Simulation summary

| Crystal | Symmetry | Case | Method | Remark | Surface energy γ [J m-2] |
|---|---|---|---|---|---|
| RuO2 | P42/mnm | (100) surface, 11.2 Å film | DFT-PBE | doubtful: it includes the strain energy of another functional's geometry | 1.4 |
| Ag₂CuSn(100) surface | P2₁/m, monoclinic | thickness t = 14.6 Å | MACE-MPA-0 (machine-learned potential) | - | 0.6 |
| TiSi(010) surface | Cmmm, orthorhombic | thickness t = 8.4 Å | DFT-PBEsol | doubtful: it includes the strain energy of another functional's geometry | 1.5 |
| Mo3TlTe3 | P63/m | (0001) surface, 6.9 Å film | SevenNet-l3i5 (machine-learned potential) | - | 0.6 |